Simulation summary

compound; system; functional; remark; result
adsorbate-free Ru (0001) facet; "C atom (in C10H9Ru; bonded to H, 2 C and Ru, and to Ru of the surface; one of 2 alike) of the adsorbed product of the step RuCp2 → C10H9Ru* + H* (RuCp2 dissociates at a C-H bond of a ring), coverage 0.99 per nm²"; r²SCAN on r²SCAN+rVV10 geometries; the product may have lower forms; "Bader charge on C in the ground state -0.22 e; final-state Bader charge of C, including the core-hole charge -1.22 e; core-hole-induced increase in the adsorbate's Bader electron count (overestimates CT) 0.65"
chlorine-passivated Si(100)-2×1 surface with a single Cl on every dimer atom; "C atom (in C2H4O; bonded to 3 H and C) of reacted MeCHO (inserted into a surface Si-Si bond), coverage 0.85 per nm²"; r²SCAN on r²SCAN+rVV10 geometries; other products may be lower; "Bader charge on C in the ground state 0.03 e; final-state Bader charge of C, including the core-hole charge -1.11 e; core-hole-induced increase in the adsorbate's Bader electron count (overestimates CT) 0.23"
gaseous isopropylamine (iPrNH2); "C atom (bonded to 3 H and C; one of 2 alike), isolated molecule"; r²SCAN on r²SCAN+rVV10 geometries; -; "Bader charge on C in the ground state -0.02 e; final-state Bader charge of C, including the core-hole charge -1.10 e"
hydroxylated α-cristobalite SiO₂(101) (single silanols, 4.9 OH/nm²); "C atom (in a molecule with no bond to the surface; bonded to H and 2 C; one of 3 alike) of intact adsorbed pyridine, coverage 0.61 per nm²"; r²SCAN on r²SCAN+rVV10 geometries; -; "Bader charge on C in the ground state 0.07 e; final-state Bader charge of C, including the core-hole charge -1.22 e; core-hole-induced increase in the adsorbate's Bader electron count (overestimates CT) 0.07; range of initial-state C 1s core-level shifts among like atoms (max − min) 0.34 eV"